Crystal	Case	Theory	Remark	Classical activation energy for hole capture at charge 0, from the CC diagram [eV]	Marcus-theory energy barrier to hole capture, initial charge 0 [eV]
m-HfO2	S atom occupying an O lattice site, O site, CN = 3 (Hf), d_avg = 2.08 Å, M = 1 μB (q = +1), 0 μB (q = 0)	DFT (r2SCAN)	it has rearranged away from the named sites; one charge is never the lowest (negative U); the host also self-traps holes; such barriers missed their lab check, and real ones can be far lower	0.00	0.01